Simulation summary

Within transition-state theory on rev-vdW-DF2//r²SCAN+rVV10, the reaction Mo(CO)2(NO)* + H2 → Mo(CO)(NO)(H2)* + CO on amorphous SiO2 with 4.1 OH per nm², carrying the product of O-H* + Mo(MeCp)(CO)2(NO) → O-Mo(CO)2(NO)* + MeCpH (1.45 nm² supercell, gas pressure 10 Pa) (remark: not checked against measurements; one patch of a glass that a learned potential made; the saddle may be that of another motion; the slab has a lower form) is found to have a log10 of the site-normalised net rate (s⁻¹) at 150 °C, parallel reactions not considered of -14.1, a log10 of the site-normalised net rate (s⁻¹) at 250 °C, parallel reactions not considered of -10.7, a log10 of the site-normalised net rate (s⁻¹) at 350 °C, parallel reactions not considered of -8.5 and a log10 of the site-normalised net rate (s⁻¹) at 450 °C, parallel reactions not considered of -6.8.

Within transition-state theory on HSE06-D3(BJ)//r²SCAN+rVV10, the reaction O-H* + Hf(NO3)4 → O-Hf(NO3)3* + HNO3 at a full inhibitor layer of butanethiol (bound by BuSH + OH* → C4H9S* + H2O; 3.3 per nm²), less one molecule per cell, on a-HfO2 with an OH site density of 6.7 sites/nm² (1.19 nm² supercell, gas pressure 10 Pa) (remark: not checked against measurements; a higher saddle may lie on the way; an unconfirmed saddle; one patch of a glass that a learned potential made; with estimated vibrations) is found to have an Arrhenius activation energy of the reaction from the adsorbed state at 250 °C of 0.43 eV, a log10 of the rate constant from the adsorbed state in s⁻¹ at 250 °C of 9.0 and a log10 γ (γ = reaction probability per collision) at 250 °C of 0.0.

The reaction Hf(NMe2)4 → Hf(NMe2)3* + NMe2* (Hf(NMe2)4 = tetrakis(dimethylamido)hafnium) at a full inhibitor layer of (dimethylamino)dimethyl(octyl)silane (bound by SiMe2(nOct)(NMe2) → SiC11H26N* + CH3*; 1.3 per nm²) on clean W(110) surface (slab cell with a surface area of 1.48 nm²) was studied in optB88-vdW//r²SCAN+rVV10 (remark: not checked against measurements; an unconfirmed saddle; the inhibitors move aside, over an unknown barrier), where its ΔE‡ relative to the separated reactants equals 1.01 eV and its transition-state destabilization by the inhibitor (positive if raised), inhibited minus uninhibited surface at their respective best sites equals 3.98 eV.

Within rev-vdW-DF2//r²SCAN+rVV10, the reaction Ru(tmm)(CO)3 → Ru(tmm)(CO)2* + CO (Ru(tmm)(CO)3 = tricarbonyl(trimethylenemethane)ruthenium) on Si(110):H with one Si–H bond per top-layer atom (slab cell with a surface area of 1.25 nm²) (remark: not checked against measurements) is found to have a reaction energy to the adsorbed products, relative to the separated reactants of 0.63 eV, an E(separated products) − E(separated reactants) of 0.77 eV and an energy required to desorb the gaseous product of 0.14 eV.